First-principles data

* trigonal GeAsTe (P3̄m1, no. 164), compare: mixture: BEEF-vdW formation energy in BEEF-vdW -0.037 eV per atom, spread of the formation energy over BEEF-vdW's ensemble 0.037 eV per atom, spread of the energy above the mixture of its competing phases 18 meV per atom, share of the ensemble in which it lies below the mixture of its competing phases 6 %
* antiperovskite Sc3InB (Pm-3m), compare: mixture: BEEF-vdW formation energy in BEEF-vdW -0.383 eV per atom, spread of the formation energy over BEEF-vdW's ensemble 0.106 eV per atom, spread of the energy above the mixture of its competing phases 46 meV per atom, share of the ensemble in which it lies below the mixture of its competing phases 2 %
* tetragonal CuRuCsAs₂ (I4̄m2, no. 119), compare: mixture: BEEF-vdW formation energy in BEEF-vdW -0.263 eV per atom, spread of the formation energy over BEEF-vdW's ensemble 0.113 eV per atom, spread of the energy above the mixture of its competing phases 32 meV per atom, share of the ensemble in which it lies below the mixture of its competing phases 1 %
* rhombohedral Nb₂ScB₄C (R3̄m, no. 166), compare: mixture: BEEF-vdW formation energy in BEEF-vdW -0.782 eV per atom, spread of the formation energy over BEEF-vdW's ensemble 0.100 eV per atom, spread of the energy above the mixture of its competing phases 11 meV per atom, share of the ensemble in which it lies below the mixture of its competing phases 0.0 %
* ZrTiN (Cmmm), compare: mixture: BEEF-vdW formation energy in BEEF-vdW -1.190 eV per atom, spread of the formation energy over BEEF-vdW's ensemble 0.148 eV per atom, spread of the energy above the mixture of its competing phases 4 meV per atom, share of the ensemble in which it lies below the mixture of its competing phases 0.0 %